| crystal | space group | case | theory | remark | formation enthalpy [eV atom⁻¹] |
|---|---|---|---|---|---|
| ordered MgAuAl0.75Ga0.25 | P-43m | - | rev-vdW-DF2 | doubtful: it includes the strain energy of another functional's geometry | -0.44 |
| tetragonal YNbO4 | I41/a | - | RPA@r²SCAN | - | -3.39 |
| ordered Ga0.25Al0.75P0.5Sb0.5 | P-4m2 | - | PET-OMat-S (machine-learned potential) | - | -0.32 |
| ordered Mg0.5Cd0.25Zn0.25S | R3m | - | SevenNet-l3i5 (machine-learned potential) | - | -1.06 |
| Ru1 Ta2 Ti2 | I4/mmm | - | BLYP | - | -0.18 |
| Nb1 Si1 Zr1 | Ima2 | - | DFT (PBEsol) | - | -0.73 |
| Ag1 S1 Se1 Y1 | R3m | - | r2SCAN meta-GGA | - | -1.48 |
| Ga1 Pd1 Rh2 | I4/mmm | - | PET-MAD-S 1.6 (machine-learned potential) | - | -0.28 |
| As1 Zr3 | Pm-3n | - | PET-OMat-S (machine-learned potential) | - | -0.43 |
| V8Ir | I4/mmm | - | rev-vdW-DF2 | doubtful: it includes the strain energy of another functional's geometry | -0.23 |
| As3 In6 P1 Sb2 | C2 | - | DFT-LDA | doubtful: it includes the strain energy of another functional's geometry | -0.16 |
| Al1 In4 N3 Sb2 | Imm2 | - | r2SCAN meta-GGA | - | -0.09 |
| Ge2 Si2 Ta1 W1 | Amm2 | - | r2SCAN meta-GGA | - | -0.15 |
| Ga1 S4 Sr1 Tl1 | P4/nbm | - | r2SCAN meta-GGA | - | -1.05 |
| Bi2 Ga7 P2 Sb3 | R3m | - | HSE06 hybrid DFT | - | -0.18 |
| Hf1 Nb1 Ta1 | I4mm | - | r2SCAN meta-GGA | - | 0.07 |
| Cs1 Ge1 P1 | P3m1 | - | r2SCAN meta-GGA | - | -0.28 |
| As2 B3 In1 P1 Sb1 | Pm | - | r2SCAN meta-GGA | - | 0.23 |
| Hf1 Li2 Se5 Sr2 | C2/m | - | r2SCAN meta-GGA | - | -1.83 |
| ordered MgSe0.2Te0.8 | I-4m2 | - | DFT (PBEsol) | - | -0.89 |
| ordered In0.25Al0.75Sb | I-42m | - | PET-OMAD-S+D3(BJ) (machine-learned potential) | - | -0.02 |
| hafnium diphosphide | P6/mmm | - | PET-OMAD-S (machine-learned potential) | - | -0.30 |
| Cu1 K1 S1 | Cmcm | - | r²SCAN+D3(BJ)-ATM | - | -0.87 |
| ordered In0.5Ga0.5S | Pmn2_1 | - | WC | doubtful: it includes the strain energy of another functional's geometry | -0.56 |
| TaW3Ag2 | Cmmm | - | r²SCAN+rVV10 | doubtful: it includes the strain energy of another functional's geometry | 0.37 |
| Al7N3Sb4 | R3 | - | DFT (PBEsol) | - | -0.37 |
| Au1 Ta1 | Pm-3m | 1/1 superlattice | rMS-RPBEl | - | 0.13 |
| In2Al2NSb3 | Pmm2 | - | r²SCAN+SOC | - | -0.09 |
| Ca1 O4 Ru1 | I4_1/a | - | r2SCAN meta-GGA | - | -1.80 |
| Al4 B1 P5 | R3m | - | HSE06 hybrid DFT | - | -0.51 |
| Au1 P1 S2 | Cm | - | r²SCAN+D3(BJ) | - | -0.21 |
| Nb1 Ru1 V1 | I4mm | - | r²SCAN+SOC | - | -0.26 |